DFT results

| compound | symmetry | functional | average volume per atom [Å³ per atom] |
|---|---|---|---|
| monoclinic CmBr2Cl | Pm, No. 6 | r²SCAN+rVV10 | 28 |